Calculated properties

* InGaAlAs<sub>3</sub> (10-10) surface (space group P6<sub>3</sub>mc, no. 186), 7.1 Å thick: HSE06@PBE calculated band gap 1.65 eV